Calculated properties

When Fe-site Ni in CoCrFeO4 [Imma] (1 in 4) is calculated with r2SCAN (remark: not the ground state), the density of electronic states g(E) within roughly 0.4 eV on either side of the Fermi level is 0.387 states/eV per atom, the spin polarisation near the Fermi level is 9.05 %, the net magnetic moment of the simulation cell (spin only) is 40.34 μB and the max. atomic spin moment m_s is 3.872 μB.
We ran HSE06 on a neutral Y self-interstitial in InS2Y4 [P21/m] (28-atom cell, from the pure elements) (remark: doubtful: it includes the strain energy of another functional's geometry) and found that its formation energy is 3.79 eV.
When Al2C3TaTi4 [R3m] is calculated with r2SCAN, the a is 3.075 Å and the length of lattice vector c is 48.49 Å.
When the O4SiZn2(101) surface [I-42m] (12.1 Å film) is calculated with BEEF-vdW, the IP is 7.32 eV.
When Rb-site Cs in CoRb2S2 [Ibam] (1 in 12) is calculated with HSE06 (remark: not the ground state), the theoretical widest band gap in the vicinity of the Fermi level is 2.841 eV, the theoretical E_gap (HOMO-LUMO) is 2.841 eV, the net magnetic moment of the simulation cell (spin only) is 18 μB and the max. atomic spin moment m_s is 2.599 μB.
When Cl4F2K2Ru [C2/m] is calculated with PBEsol, the a is 11.04 Å, the length of lattice vector b is 6.946 Å and the length of lattice vector c is 6.864 Å.
We ran PBEsol on Cd-site Cu in Cd2OSe [I-42d] (1 in 16) and found that its net magnetic moment of the simulation cell (spin only) is 1.074 μB and its max. atomic spin moment m_s is 0.385 μB.
When La2LuScO6 [P3m1] is calculated with r²SCAN+rVV10, the V/N is 14.1 Å³/atom.
When Hf6P3S2Se4 [C2/m] is calculated with PET-OMat-S (machine-learned potential) (remark: doubtful: it includes the strain energy of another functional's geometry), the E_f is -1.37 eV/atom.
When a neutral missing O atom in cubic spinel Cr2CuO4 (28-atom cell) is calculated with r2SCAN, the density of electronic states g(E) within roughly 0.4 eV on either side of the Fermi level is 0.418 states/eV per atom, the spin polarisation near the Fermi level is 99.43 %, the net magnetic moment of the simulation cell (spin only) is 22 μB and the max. atomic spin moment m_s is 2.591 μB.
When GaOSc3 [Cmcm] is calculated with HSE06, the E_f is -1.60 eV/atom.
We ran r2SCAN on Cu3NiPtSc3 [P-62c] and found that its V/N is 16.4 Å³/atom.
When neutral antisite P on the As sublattice in AsGaIn2P2 [Cm] (36-atom cell) is calculated with PBEsol, the theoretical widest band gap in the vicinity of the Fermi level is 0.419 eV and the theoretical E_gap (HOMO-LUMO) is 0.419 eV.
When a sheet of TiCl2 [C2/m] (1 layer) is calculated with HSE06+D3, the theoretical bandgap is 1.03 eV.
When the AgBSe2(110) surface [I-42d] (6.0 Å film) is calculated with vdW-DF-C09, the IP is 5.56 eV.
When a neutral missing Pt atom in Hf3PtSe8 [P-3m1] (48-atom cell, from the pure elements) is calculated with SG4 (remark: doubtful: it includes the strain energy of another functional's geometry), the formation energy is 3.61 eV.